r²SCAN gives the (211) Ho1 Rh4 Si2 surface [Pnma, no. 62] a surface energy of 2.02 J/m².